Simulation summary

When ZrAu4 in Pnma (r2SCAN structure, axes b < a < c) is calculated with r²SCAN, the Sharvin conductance per unit area through the (001) plane is 0.328 ×10¹⁵ S/m², the Sharvin conductance per unit area through the (100) plane is 0.323 ×10¹⁵ S/m², the Sharvin conductance per unit area through the (010) plane is 0.418 ×10¹⁵ S/m², the Sharvin conductance per unit area through the (110) plane is 0.384 ×10¹⁵ S/m², the Sharvin conductance per unit area through the (101) plane is 0.321 ×10¹⁵ S/m² and the Sharvin conductance per unit area through the (011) plane is 0.406 ×10¹⁵ S/m².
When the isolated neutral Mn–Te diatomic system (lowest electronic state found, spin-unrestricted) is calculated with scalar-relativistic MP2 (remark: unlike r2SCAN's), the net number of unpaired electrons at 0.35 Å is 3, the net number of unpaired electrons at 1 Å is 1, the net number of unpaired electrons at 1.1 Å is 1, the net number of unpaired electrons at 1.3 Å is 1 and the net number of unpaired electrons at 1.5 Å is 1.
We ran DLPNO-CCSD(T)/CBS//B3LYP-D4 plus ωB97M-V/SMD solvation on the reaction in which H$_{2}$O$_{2}$ in water oxidizes the indium–phosphorus bond of the InP model cluster In(OH)$_{2}$(H$_{2}$O)-PH$_{2}$ (3 further explicit waters, etchant at 1 mol/L, multistep oxidation) (remark: this method missed its lab check; in ωB97M-V/SMD it lies below a neighboring minimum, so is no barrier from that side; includes the metal's uptake of water; the metal may hold too few waters) and found that its Gibbs energy ΔG at 25 °C of transition state 2 (2 hydrogen transfers) referenced to infinitely separated reactants is -292.6 kJ/mol.
We ran ωB97X-D3(BJ) on gaseous Pt(MeCp)Me3⁻ (doublet, rearranged, anion of: trimethyl(methylcyclopentadienyl)platinum) and found that its Hirshfeld charge of the platinum atom is 0.36 e and its Hirshfeld spin density on Pt is 0.56.
We ran PBE0-D3(BJ)//ωB97X-D3(BJ) on the gas-phase dissociative ionization e⁻ + MoSF → MoS⁺ + F + 2 e⁻ (remark: not checked against measurements) and found that its E$_{th}$ (thermochemical, 0 K) is 12.92 eV.
We ran r2SCAN on r2SCAN+rVV10 geometries on the reaction Hf-N + H2O → Hf-OH + H-N of one molecule with one Hf-N bond in amorphous Hf2Si2O5N2 (at one 2.01 Å bond picked for a low transition state, with the attacked Hf bonded to 3 O and 2 N, and the leaving N to 4 Hf at angles of 96°, 103° and 151° to the bond) (remark: the same calculation in r2SCAN+rVV10 missed its lab check on reaction energies; a learned potential made the glass; other bonds change too; the search is unsure in glasses with a metal; the attacked bond doesn't fully break) and found that its energy of reaction from the separated gas molecule and glass, negative when energetically favored is -1.43 eV.
When an O atom (bonded to 2 In and 2 Ga; 3.96 Å from the defect) at an O vacancy holding one H (charge +1; as H on metal; the missing O was bonded to 3 In and 1 Ga; nearest metals In at 2.1 Å, Ga at 2.2 Å, In at 2.3 Å, In at 2.7 Å and Zn at 3.0 Å) in amorphous phase of In-Ga-Zn-O with 4:1:1 cation stoichiometry is calculated with r²SCAN (remark: such values missed their lab check; a learned potential made the glass), the nuclear quadrupole coupling constant C_Q of ¹⁷O is 4.02 MHz and the EFG asymmetry parameter η is 0.44.
When the reaction Ru(tmm)(CO)3(g) + 11/3 O3(g) → Ru(s) + 4 CO2(g) + 3 CO(g) + 3 H2O(g) (tmm: trimethylenemethane) is calculated with ωB97M(2) with measured sublimation enthalpies (remark: the same calculation in ωB97M-V missed its lab check), the enthalpy of reaction at 298 K is -29.18 eV.